Computed values

At the HSE06 on r2SCAN geometries level, an O atom (bonded to 1 Ga and 2 Zn; 3.39 Å from the defect) at an O vacancy (charge 0; the missing O was bonded to 1 In and 2 Ga; nearest metals Ga at 1.7 Å, In at 2.0 Å, Ga at 2.1 Å, Ga at 3.0 Å and Zn at 3.3 Å) in InGaZnO₄ quenched into the amorphous state at 270 K ps⁻¹ (remark: such values missed their lab check; a learned potential made the glass) shows a ¹⁷O quadrupolar coupling constant C_Q of 5.04 MHz.
According to r²SCAN, an O atom (bonded to 1 In, 1 Ga and 1 Zn; 2.29 Å from the defect) at interstitial H (charge +1; as a hydroxyl; nearest metals In at 2.6 Å, In at 2.8 Å, In at 2.9 Å, In at 3.0 Å and Ga at 3.1 Å) in amorphous 2:2:1 indium-gallium-zinc oxide (remark: such values missed their lab check; a learned potential made the glass) has a ¹⁷O quadrupolar coupling constant C_Q of 5.36 MHz and a quadrupolar asymmetry of 0.06.
At the LAK on r2SCAN geometries level, an O atom (neighbours Ga at 1.98 Å (which has 5 O), Zn at 1.98 Å (4 O), Ga at 2.02 Å (3 O), Zn at 2.05 Å (4 O); 3.27 Å from the defect) at an O vacancy holding one H (charge -1; as H on metal; the missing O was bonded to 1 In, 1 Ga and 2 Zn; nearest metals Zn at 1.4 Å, Ga at 1.6 Å, Zn at 2.3 Å, In at 2.4 Å and Ga at 3.4 Å) in amorphous 1:3:2 indium-gallium-zinc oxide (remark: such values missed their lab check; a learned potential made the glass; it may ionize in a larger cell; metals trap two of the electrons, and in HSE06 such forms are almost never as stable as charge +1) shows a ¹⁷O quadrupolar coupling constant C_Q of -2.10 MHz and a quadrupolar asymmetry of 0.33.
At the HSE06 on r2SCAN geometries level, an O atom (bonded to 1 In and 3 Zn at 1.93 to 2.10 Å) in amorphous In-Zn oxide (In:Zn = 1:3) (defect-free, quenched sample 1) (remark: such values missed their lab check; a learned potential made the glass) shows a ¹⁷O quadrupolar coupling constant C_Q of -1.98 MHz.
According to HSE06 on r2SCAN geometries, an O atom (bonded to 2 In and 1 Ga; to 2 In, 1 Ga and 1 Zn without the defect; 2.55 Å from the defect) at an O vacancy holding two H (charge 0; as two H on metals; the missing O was bonded to 2 In, 1 Ga and 1 Zn; nearest metals In at 2.1 Å, In at 2.1 Å, Ga at 2.3 Å, Zn at 2.8 Å and Ga at 3.3 Å) in amorphous 3:1:2 indium-gallium-zinc oxide (remark: such values missed their lab check; a learned potential made the glass; includes a lasting rearrangement of the glass) has a ¹⁷O quadrupolar coupling constant C_Q of -2.78 MHz.
According to r2SCAN with semicore states, an O atom (bonded to 4 In at 2.18 to 2.31 Å) in a-In₂O₃ (defect-free, quenched sample 3) (remark: such values missed their lab check; a learned potential made the glass) has a ¹⁷O quadrupolar coupling constant C_Q of -1.87 MHz.
At the LAK on r2SCAN geometries level, an O atom (bonded to 2 In and 1 Zn at 1.91 to 2.10 Å) in amorphous In-Zn oxide (In:Zn = 1:1) (defect-free, quenched sample 4) (remark: such values missed their lab check; a learned potential made the glass) shows a ¹⁷O quadrupolar coupling constant C_Q of 3.57 MHz.